First-principles data

r²SCAN gives a neutral cobalt vacancy in Rh$_{4}$Co (space group I4/m) (30-atom cell, Co-rich) (remark: doubtful) an E$_{form}$ of 1.59 eV.